Compound; Symmetry; System; Method; Remark; Result
ordered Sc0.125Al0.875N; No. 8; Mg_Sc, an ordered alloy; DFT-HSE06; -; "Mg–N nearest-neighbour bond length for charge 0 1.98 Å; off-center displacement of Mg (charge state 0) 0.04 Å; Mg–N nearest-neighbour bond length for charge -1 2.01 Å; off-center displacement of Mg (charge state -1) 0.03 Å"
amorphous MoO3 slab model of molybdenum native oxide with 4.1 OH/nm² compared to an amorphous SiO2 slab with 4.1 OH/nm²; -; "initial uptake of HfCl4 after the inhibitor trimethoxy(propyl)silane (100 Pa; a full layer wherever it stays), precursor at 10 Pa"; transition-state theory on HSE06-D3(BJ)//r2SCAN+rVV10 (no better than guessing on published processes); "r2SCAN+rVV10 missed its lab check on sticking probabilities; first steps on ideal surfaces, not a film's selectivity; one patch of a glass that a learned potential made; the slab has a lower form; this approach missed its lab check on selectivity; uptake on oxidised Mo is rough"; "lg of the uptake rate on surface-oxidised Mo relative to that on SiO2, at 150 °C -0.2; lg of the uptake rate on surface-oxidised Mo relative to that on SiO2, at 250 °C -0.4; lg of the uptake rate on surface-oxidised Mo relative to that on SiO2, at 350 °C -0.7"
AlBrCl2 adsorbed on Al-terminated Al3Ti(110); -; -; optB88-vdW//rev-vdW-DF2; the same calculation in rev-vdW-DF2 missed its lab check; "E_ads (negative if bound) -2.10 eV; energy of formation from Al(s), HBr(g), HCl(g) and H2(g) -5.37 eV"
the reaction SiH2CH2CHCH2* → SiHCH2CHCH2* + H* on Co/Si-terminated CoSi(100); -; -; r2SCAN+rVV10//rev-vdW-DF2; "not checked against measurements; the slab's lower magnetic state isn't used"; surface reaction energy ΔE, each adsorbate in its own cell 0.29 eV
c-indium oxide; -; V_In-mediated Y_In diffusion, path: the lowest for long-range travel, charge -3; DFT-r2SCAN; "a rival form or path lies close; not checked against measurements"; "migration barrier at a hydrostatic volumetric strain of -1.5% 2.331 eV; migration barrier at a hydrostatic volumetric strain of +1.5% 2.371 eV; Em at -2% biaxial (001) in-plane strain, most favourable orientation 2.032 eV; Em at +2% biaxial (001) in-plane strain, most favourable orientation 2.096 eV; lowest migration barrier over all orientations with uniaxial stress along [110] giving -1% strain 2.298 eV; lowest migration barrier over all orientations with uniaxial stress along [110] giving +1% strain 2.334 eV"
osmium; No. 194; H at a vacancy trap site, H next to 3 Os; DFT-r2SCAN; -; "net Bader charge of hydrogen -0.13 e; H Bader volume 3.7 Å^3"
COOH adsorbed on Al/Rh-terminated RhAl(110); -; -; rev-vdW-DF2; -; "sum of net atomic Bader charges over the adsorbate -0.60 e; work-function difference between the surface with and without the adsorbate, one adsorbate per 1.01 nm² 0.06 eV; harmonic ν_max of the adsorbate 3598 cm^-1"
third transition state in the aqueous cleavage of the Ge-Si bond of Ge(OH)3-SiH3 (a cluster model of SiGe) by F⁻; -; "3 further explicit waters, etchant at 1 mol/L, associative path; at this point: H transfer"; B3LYP-D4/C-PCM; -; "Ge–Si(leaving group) distance 4.137 Å; absolute value of the imaginary frequency 633 cm^-1"
amorphous InGaZnO4; -; "Zn atom (bonded to 4 O; 3.78 Å from the defect) at interstitial H (charge +1; as a hydroxyl; nearest metals Zn at 2.2 Å, In at 2.6 Å, Ga at 2.7 Å, In at 2.8 Å and Ga at 2.9 Å)"; DFT-r2SCAN; "such values missed their lab check; a learned potential made the glass"; "nuclear quadrupole coupling constant C_Q of ⁶⁷Zn -13.0 MHz; quadrupolar asymmetry parameter ηQ 0.20"
ruthenium–bismuth neutral-atom pair in isolation; -; lowest electronic state found, relative to the separate atoms; scalar-relativistic LDA; not checked against measurements; "interaction energy at a separation of 0.4 Å 8162.8 eV; interaction energy at a separation of 0.45 Å 5704.7 eV; interaction energy at a separation of 0.5 Å 4111.6 eV; interaction energy at a separation of 0.6 Å 2291.0 eV; interaction energy at a separation of 0.7 Å 1327.4 eV; interaction energy at a separation of 0.8 Å 785.8 eV"
an isolated pair of neutral Mn and Au atoms; -; lowest electronic state found, relative to the separate atoms; scalar-relativistic MP2; not checked against measurements; "interaction energy at a separation of 1.3 Å 42.22 eV; interaction energy at a separation of 1.4 Å 28.01 eV; interaction energy at a separation of 1.5 Å 18.44 eV; interaction energy at a separation of 1.6 Å 11.23 eV; interaction energy at a separation of 1.8 Å 3.193 eV; interaction energy at a separation of 2 Å -0.357 eV"
amorphous indium-gallium oxide (1:5 In:Ga); -; "In atom (neighbours O at 2.08, 2.09, 2.13, 2.18 and 2.20 Å; nearest metal Ga at 2.88 Å; 2.38 Å from the defect) at an O vacancy (charge +2; the missing O was bonded to 1 In and 2 Ga; nearest metals Ga at 2.0 Å, In at 2.4 Å, Ga at 2.5 Å, Ga at 3.4 Å and Ga at 3.7 Å)"; DFT-r2SCAN; "such values missed their lab check, which had only other elements; a learned potential made the glass; the structure isn't a minimum in HSE06; includes a lasting rearrangement of the glass"; "¹¹⁵In NQCC (C_Q) 361 MHz; quadrupolar asymmetry parameter ηQ 0.51"
OH-terminated amorphous SiO2 (4.1 OH nm⁻²); -; "C atom (in C8H26N4Zr; bonded to 3 H and N; one of 8 alike) of reacted Zr(NMe2)4 (turned into C8H26N4Zr (with H2 from the slab, on O)), coverage 0.69 per nm²"; r2SCAN ΔSCF on r2SCAN+rVV10 geometries; "its lab check passed, but had no case like this; one small patch, and a learned potential made the glass; the surface is metastable, as it has a lower form; other products may be lower"; C 1s XPS binding energy referred to the vacuum level of the surface before adsorption and calibrated to a single measured peak 291.38 eV
Ag on W's site in free-standing monolayer 2H-WS2; -; -; r2SCAN+rVV10; such values missed their lab check; "transition level ε(-1/-2) measured from the VBM 2.41 eV; transition level ε(-1/-2) measured down from the CBM -0.43 eV; (-1/-2) charge transition level relative to the vacuum level -3.55 eV"
silicon (100)-(2×1) surface passivated with one OH and one H per dimer, OH groups in a line on one side of the dimer row; -; "reaction O-H* + O-MoO2Cl* → (O)2MoO2* + HCl (later ligand exchange; following O-H* + MoO2Cl2 → O-MoO2Cl* + HCl; the grafted Mo is bonded to one O of the surface), 1.18 nm² cell"; r2SCAN+rVV10; this method missed its lab check on barriers; "energy barrier 0.85 eV; activation energy of the reverse reaction starting from the adsorbed products 0.34 eV"
bare Ru(0001); -; "Cl atom (in Cl2Si; bonded to Si, and to Ru of the surface) of reacted Si2Cl6 (split into ClSi (on Ru), 3 × Cl (on Ru) and Cl2Si (on Ru)), coverage 0.99 per nm²"; PBEsol ΔSCF on r2SCAN+rVV10 geometries; "not checked against measurements; other products may be lower"; Cl 2p3/2 CLS vs. Si-bonded Cl in gas-phase Si2Cl6 (WF of the adsorbate-free surface added) -2.17 eV
the gas-phase reaction ReCl(CO)5 → ReCl(CO)4 + CO; -; -; r2SCAN-D4//PBE0-D3(BJ); not checked against measurements; DH_298 (bond dissociation enthalpy) 131.0 kJ mol⁻¹
first intermediate in the aqueous cleavage of the Si-Ge bond of SiF3-GeH3 (a cluster model of SiGe) by F⁻; -; "3 further explicit waters, etchant at 1 mol/L, associative path; at this point: adduct"; ωB97M-V/SMD//B3LYP-D4; -; "Wiberg bond order between the central Si and the leaving Ge 0.88; q_IAO(central Si) 1.72 e; net atomic charge of the leaving Ge from IAO population analysis 0.10 e"
barium–iridium neutral-atom pair in isolation; -; lowest electronic state found, head-on collision, by centre-of-mass energy; scalar-relativistic r2SCAN; "not checked against measurements; lacks spin-orbit coupling, which matters here"; "minimum approach distance at an energy of 1 eV 1.824 Å; minimum approach distance at an energy of 3 eV 1.770 Å; minimum approach distance at an energy of 10 eV 1.654 Å; minimum approach distance at an energy of 30 eV 1.484 Å; minimum approach distance at an energy of 100 eV 1.249 Å"
N_O in amorphous In-Zn oxide (In:Zn = 5:1); -; at an O site originally bonded to In at 2.08 Å, In at 2.13 Å, In at 2.17 Å, In at 2.27 Å; HISS; "a learned potential made the glass; not checked against measurements, and a related check on crystals missed; a single hole may be bound too weakly; one site in one model"; effective U parameter (correlation energy) -0.26 eV
Sr-site co-substituted SrTiO3 perovskite (1 Bi + 1 Li, 8-f.u. cell); -; lowest arrangement found, stress-free, space group Pmm2, pseudocubic axes a ≤ b ≤ c; DFT (LDA); "the same calculation in PBEsol on the r2SCAN+rVV10 structure missed its lab check; its symmetry isn't settled"; "ε∞ along a 6.19; ion-clamped dielectric constant along b 6.17; cc component of the high-frequency dielectric tensor ε∞ 5.79"
TiI4(ads) → TiI3(ads) + I(ads) on TiN(100) with mixed N/Ti termination; -; -; r2SCAN+rVV10//rev-vdW-DF2; "the same calculation in rev-vdW-DF2 missed its lab check; an adsorbed state has a lower form, perhaps behind a barrier; DFT didn't follow the whole path"; ETS − EIS, with the adsorbed reactant as initial state 0.03 eV
rubidium–xenon neutral-atom pair in isolation; -; lowest electronic state found, spin-unrestricted; scalar-relativistic r2SCAN; spin-contaminated, so the true ground state's may differ; N↑ − N↓ at 1.5 Å separation 1
clean Cu(111) surface; -; "C atom (bonded to 3 H and C; one of 3 alike) of intact adsorbed tBuCOOH, coverage 1.14 per nm²"; r2SCAN ΔSCF on r2SCAN+rVV10 geometries; "not checked against measurements; the hole is probably overscreened in this small cell"; "core-level C 1s binding-energy shift (relative to C bonded to 3 H and C in gaseous tBuCOOH, after adding the adsorbate-free surface's work function) -0.74 eV; final-state (screening) part of the C 1s shift (relative to C bonded to 3 H and C in gaseous tBuCOOH, after adding the adsorbate-free surface's work function) -1.64 eV"
gaseous GaF3(py); -; name: trifluoro(pyridine)gallium; PBE0-D3(BJ)//ωB97X-D3(BJ); not checked against measurements; "IP_vert 11.02 eV; AIE (cation is a loosely bound fragment complex) 10.38 eV; electron affinity (vertical) 0.83 eV; adiabatic electron affinity EA_ad 1.33 eV; first VDE of the corresponding monoanion 1.68 eV"
gas-phase dissociative electron attachment e⁻ + GaMe2Ph → GaMePh + CH3⁻; -; -; r2SCAN-D4//ωB97X-D3(BJ); not checked against measurements; thermodynamic threshold energy at 0 K 3.16 eV
bare β-Ga2O3(010); -; "C atom (in C5H7O2; bonded to O and 2 C; one of 2 alike) of reacted acetylacetone (enol) (split into C5H7O2 (on Ga) and H (on O)), coverage 0.73 per nm²"; PBEsol ΔSCF on r2SCAN+rVV10 geometries; "not checked against measurements; the surface is metastable, as it has a lower form; other products may be lower; less sure, as electrons probably drifted into a level that the hole pulls down"; ΔBE(C 1s) vs. C bound to O and 2 C in Hacac(g), with bonds of 1.31, 1.38 and 1.49 Å to heavy atoms 0.32 eV
helium–chlorine neutral-atom pair in isolation; -; lowest electronic state found, the interaction energy over the bare nuclei's repulsion; scalar-relativistic r2SCAN; not checked against measurements; "V(r)/[Z₁Z₂e²/(4πε₀r)] at a separation of 0.25 Å 0.296; V(r)/[Z₁Z₂e²/(4πε₀r)] at a separation of 0.3 Å 0.252; V(r)/[Z₁Z₂e²/(4πε₀r)] at a separation of 0.35 Å 0.214; V(r)/[Z₁Z₂e²/(4πε₀r)] at a separation of 0.4 Å 0.179; V(r)/[Z₁Z₂e²/(4πε₀r)] at a separation of 0.45 Å 0.148; V(r)/[Z₁Z₂e²/(4πε₀r)] at a separation of 0.5 Å 0.122"
MoO2(NH2)(ads) on β-Mo2N(001) (Mo/N-term.); -; -; RPBE//rev-vdW-DF2; the same calculation in rev-vdW-DF2 missed its lab check; energy of formation from Mo(s), NH3(g), H2O(g) and H2(g) -1.91 eV
rutile germanium dioxide; -; (V_Ge + V_O) complex, charge -2, atom: Ge with 5 O at 1.73 to 1.94 Å, 2.1 Å from the defect; HSE06 ΔSCF on r2SCAN geometries; such values missed their lab check; Ge 2p binding energy shift with respect to the pristine bulk -0.38 eV
reaction MoCpN* → MoN* + (Cp)* on Mo(111); -; -; optB88-vdW//rev-vdW-DF2; this method puts whole depositions too far uphill; surface reaction energy ΔE, each adsorbate in its own cell 0.39 eV
reaction ScI3* + H* → ScI2* + HI* on Sc/Si-terminated ScSi(010) (axes c < a < b); -; -; r2SCAN+rVV10//rev-vdW-DF2; this method puts whole depositions too far uphill; surface reaction energy ΔE, each adsorbate in its own cell 2.93 eV